DFT results

outward H diffusion at the Si-terminated h-MoSi2(10-11) surface, 9.8×10¹⁴ H atoms/cm² adlayer (7 per cell), weakest-bound atom, others on the surface, most stable site 2.15–4.3 Å deep → most stable site ≤ 2.15 Å deep, no tunneling correction by BEEF-vdW + harmonic transition-state theory on rescaled rev-vdW-DF2 geometries and vibrations (remark: not checked against measurements) → log₁₀[k(200 °C)/s⁻¹] 8.9, log₁₀[k(300 °C)/s⁻¹] 9.7, log₁₀[k(400 °C)/s⁻¹] 10.2